First-principles data

Crystal; Symmetry; System; Method; Result; measured
NaAlSe2; C2/m; -; HSE06; calculated band gap 3.62 eV; -
yttrium pyrosilicate; P43212; -; PBEsol; "mean electronic relative permittivity 3.495; long-wavelength refractive index (mean over directions) 1.870; birefringence (extraordinary less ordinary index) -0.022"; Y2Si2O7 (phase not stated): refractive index = 1.738 (at 589 nm, middle principal value)
HfZr5Al2N2; Amm2; -; r²SCAN; bulk modulus 148 GPa; -
SnPt2O6; C2/m; sheet, 1-layer; r2SCAN+D3(BJ)-ATM; energy of formation -0.90 eV per atom; -